* am-InGaZnO4, Ga atom (bonded to 4 O; 3.91 Å from the defect) at interstitial H (charge +1; as a hydroxyl; nearest metals Zn at 2.2 Å, In at 2.6 Å, Ga at 2.7 Å, In at 2.8 Å and Ga at 2.9 Å): r²SCAN (remark: such values missed their lab check; a learned potential made the glass) quadrupole coupling C_Q of ⁷¹Ga -8.5 MHz, field-gradient asymmetry η 0.88
* gas-phase reaction [AlMe2I]2 → 2 AlMe2I: CCSD(T)//PBE0-D3(BJ) dissociation enthalpy at 298 K 112.6 kJ/mol
* fluorinated anatase TiO2(001), with 4.7 terminal F per nm², etch step HF(g) → F (on 1 Ti) + H (on 1 O) (HF splitting its H-F bond, starting over Ti and O), 1.28 nm² supercell: ωB97M-V//r2SCAN+rVV10 (remark: not checked against measurements) adsorption energy before reaction (negative if bound) -0.32 eV, reaction energy (from the separated reactants to the product) -0.88 eV
* bare W(110) slab, reaction HfCl4 → HfCl3* + Cl* at a full inhibitor layer of 2,2,6,6-tetramethyl-3,5-heptanedione (enol) (bound by Hthd → C11H19O2* + ½ H2; 1.3 per nm²), 10 Pa gas pressure, 1.48 nm² cell: transition-state theory on optB88-vdW//r2SCAN+rVV10 (remark: not checked against measurements; from a constrained structure, not a true saddle; the top may be a constrained point on the way into the layer; with estimated vibrations) Arrhenius activation energy of the reaction from the adsorbed state (250 °C) 0.87 eV, log10 of the rate constant of the reaction from the adsorbed state in s⁻¹ (250 °C) 3.8, log10 of the reverse rate constant in s⁻¹ (250 °C) 1.1, log10 of the reaction probability per collision (250 °C) -8.4
* otherwise H-covered Si(001)-2×1, reaction SiH3Cl(g) → SiH3* + Cl* (dissociative adsorption) at the two atoms of one dimer (bare Si and bare Si), 2.36 nm² cell: r2SCAN+rVV10 zero-point correction to the activation barrier (from the adsorbed state) -0.02 eV, zero-point correction to the transition-state energy (relative to the separated reactants) 0.02 eV, zero-point correction to the adsorption energy before reaction 0.03 eV, zero-point correction to the reaction energy (from the separated reactants to the product) 0.02 eV
* elementary step CH2NC(CH3)NC* + O* → CHNC(CH3)NC* + OH* on Ni(111): harmonic transition-state theory on r2SCAN+rVV10//rev-vdW-DF2 (remark: the same calculation in rev-vdW-DF2 missed its lab check on barriers) log10 of the forward rate constant in s⁻¹ (200 °C, per site at unit coverages) 3.8, log10 of the forward rate constant in s⁻¹ (300 °C, per site at unit coverages) 5.4, log10 of the forward rate constant in s⁻¹ (400 °C, per site at unit coverages) 6.6, log10 of the backward rate constant in s⁻¹ (300 °C, per site at unit coverages) 3.3
* PH3 adsorbed on 4H-SiC(0001), with one H on each top Si atom, coverage 1.02 per nm², intact: r2SCAN+rVV10 shortest nonbonded distance from adsorbate P to surface H 2.91 Å, largest change in P-H bond length on adsorption 0.001 Å
* Ru(CH3C(O)CC(CH3)O)(acac) adsorbed on Al-terminated RuAl(100), acac: acetylacetonate: r2SCAN+rVV10//rev-vdW-DF2 (remark: the same calculation in rev-vdW-DF2 missed its lab check) formation energy (against Ru(s), CH4(g), H2O(g) and H2(g)) 8.00 eV